Simulation summary

formula	symmetry	case	functional	remark	result
exchange reaction VCl₄(g) + SiH₂I₂(g) → VCl₃I(g) + SiH₂ClI(g)	-	-	PW6B95-D3(BJ)//ωB97X-D3(BJ)	not checked against measurements	activation enthalpy at 298 K (from separated reactants, doublet path) 78.3 kJ/mol
Mo(110) (clean)	-	band of the Al-O stretch of O bonded to Al, C and two Mo (mixed with the rock of CH3 bonded to C; skeletal bend at Mo bonded to Al, 10 Mo and O; the lower in wavenumber of 2 such; one mode per cell) at the reacting site after the step AlMe2(OiPr) → AlMe(OiPr)* + Me*, in-plane cell area of 1.1 nm²	PBEsol	not checked against measurements; the product may have lower forms	infrared intensity (per cell, field normal to the surface) 0.7 km/mol
near-interface O interstitial in the o-Hf₀.₅Zr₀.₅O₂(100)/a-SiO₂ stack	-	0.4 Å into the orthorhombic Hf0.5Zr0.5O2 from interface 1, bonded to 1 Hf + 2 O at charge +2, bonded to 1 Hf + 1 Si + 1 Zr at charge -2	HSE06	one site in one model; the defect moves or rebonds away from this site	net spin moment (charge state 0) 0.00 μB; length of the O atom's shortest bond, to Si (charge state 0) 1.605 Å; intrinsic atomic orbital (IAO) charge of the O atom (charge state 0) -0.86 e
α-quartz germanium oxide	P3₁21	argon in an interstitial position, μ_i = μ_i(pure element) for every species	r²SCAN with HSE06 band edges	a lower state may be missing; not checked against measurements	formation energy with Fermi level in mid gap 2.74 eV; most stable charge with Fermi level in mid gap 0.00 e
α-cristobalite SiO2(101) with 4.9 OCH3 per nm²	-	O atom (in OH; bonded to H, and to C of the surface; donating an H bond to O) of reacted atomic O (turned into OH (with H from the slab, on C)), coverage 0.61 per nm²	r²SCAN on r²SCAN+rVV10 geometries	other products may be lower	Bader charge of O (ground state) -1.22 e; Bader charge of O (with the core hole, counting its charge) -0.73 e; adsorbate's gain of Bader electrons with the core hole (which overstates the charge transfer) 0.33
bcc elemental iron	-	substitutional zinc dopant	RPBE	-	local moment on the solute -0.1 μB; change in the total moment from the defect -1.3 μB
C diffusion along the (101̄1)[12̄10] symmetric tilt grain boundary in hcp Ru	-	-	PBEsol	the same calculation in r2SCAN missed its lab check	activation energy including any defect formation (along [1-210]) 1.11 eV; activation energy including any defect formation (along [10-1-2]) 1.99 eV; activation energy in the easiest direction minus the bulk's -0.46 eV; activation energy in the easiest direction minus the bulk's, plus the segregation energy -0.92 eV
the aqueous cleavage of the Si-Si bond of Si(SiH3)(OH)2-SiH3 (a cluster model of silicon) by OH⁻	-	no further explicit waters, etchant at 1 mol/L, associative path	DLPNO-CCSD(T)/CBS//B3LYP-D4 plus ωB97M-V/SMD solvation	this method missed its lab check; with so few waters the separated reactants lie too high, so the etchant seems too reactive	Gibbs energy of the product complex relative to the separated reactants (25 °C) -154.0 kJ/mol
amorphous indium gallium oxide with an atomic In:Ga ratio of 2:1	-	no defects, quench #4	LAK ΔSCF on r²SCAN geometries	such values missed their lab check; a learned potential made the glass	change in the mean binding-energy difference O 1s less In 3d (relative to crystalline In2O3) -0.03 eV; change in the mean binding-energy difference O 1s less Ga 2p (relative to crystalline β-Ga2O3) -0.45 eV
gas-phase dissociation P(NHMe)3⁺ → P(NHMe)2⁺ + NHMe	-	-	ωB97M-V//ωB97X-D3(BJ)	not checked against measurements	dissociation energy at 0 K 1.64 eV
amorphous gallium zinc oxide with an atomic Ga:Zn ratio of 1:2	-	O atom (bonded to 1 Ga and 3 Zn; 2.45 Å from the defect) at interstitial H (charge -1; as H on metal; nearest metals Zn at 1.7 Å, Zn at 1.7 Å, Zn at 2.6 Å, Ga at 2.7 Å and Zn at 2.7 Å)	r2SCAN	such values missed their lab check; a learned potential made the glass; usually not the lowest form at this charge	quadrupole coupling C_Q of ¹⁷O -4.08 MHz; field-gradient asymmetry η 0.59
dissociation of adsorbed SiH₃N(CH₃)₂ into adsorbed SiH₂N(CH₃)₂ and H on N(CH₃)₂-precovered Co/Si-terminated CoSi(100) (3.4 N(CH₃)₂/nm²)	-	in-plane cell area 1.17 nm²	RPBE//rev-vdW-DF2	the layer rearranges into a higher form than its reference, and a lower one may exist	energy of the transition state relative to the gas-phase reactant 0.84 eV; energy of the transition state less that on the clean surface, both relative to the gas 1.57 eV
baddeleyite (zirconium oxide)	-	oxygen–niobium defect pair (Oᵢ–Nb_Zr), charge -2, spin 1/2, about C1 symmetry, nucleus: Nb with 8 O at 2.04 to 2.39 Å, part of the defect and with the most spin	DD-PBE0 on HSE06 geometries	transition-metal guests' couplings missed their lab check; the orbital term is left out, and may be large	axial ⁹³Nb hyperfine coupling b (A∥ = a + 2b) 97.9 MHz
Langmuir–Hinshelwood step acac(a) + CH₃OH(a) → Hacac(a) + CH₃O(a) over Rh(100)	-	Hacac: acetylacetone (enol), acac: acetylacetonate	harmonic transition-state theory on optB88-vdW//rev-vdW-DF2	the same calculation in rev-vdW-DF2 missed its lab check on barriers; close to its periodic image, so may depend on the cell's size	log10 of the backward rate constant in s⁻¹ (300 °C, per site at unit coverages) 9.5
reaction Ir(MeCp)(chd)* → Ir(cyclo[CH2CHCHCHCHCH])(MeCp)* + H* on Ir(211) precovered with 5.5 H per nm²	-	1.82 nm² cell, chd: 1,3-cyclohexadiene	RPBE//rev-vdW-DF2	an adsorbate's ring lies on the surface, and has nearly left its metal	activation barrier from the adsorbed reactant 0.60 eV
gas-phase ligand exchange Ti(N(CH3)2)2Cl2 + BH3 → TiH(N(CH3)2)Cl2 + BH2N(CH3)2	-	-	PBE0-D3(BJ)//ωB97X-D3(BJ)	not checked against measurements	reaction enthalpy at 298 K -40.8 kJ/mol